Simulation summary

Task: estimate the r²SCAN result for an oxygen interstitial in monoclinic zirconium(IV) oxide in No. 14 (q = 0, 3-fold coordinated O site, host O–Zr bond lengths 2.05–2.16 Å).
Answer: Bader partial charge q on one zirconium atom lying 3.3 Å from the defect center 2.66 e, Bader partial charge q on one oxygen atom lying 3.6 Å from the defect center -1.28 e and Bader partial charge q on one oxygen atom lying 4.4 Å from the defect center -1.35 e

Task: estimate the r²SCAN result for a vacancy of O next to a vacancy of O in HfZrO4 in Pc (polar orthorhombic phase, Hf and Zr in alternate (001) planes, charge -2, on the O site with 2 Hf at 2.04 to 2.13 Å and 1 Zr at 2.17 Å and the O site with 2 Hf at 2.13 to 2.25 Å and 2 Zr at 2.13 to 2.26 Å, atom: Zr with 7 O at 2.05 to 2.82 Å, 1.7 Å from the defect) (remark: the vacancy's electrons may be shared out unevenly).
Answer: ground-state Bader charge of Zr 1.77 e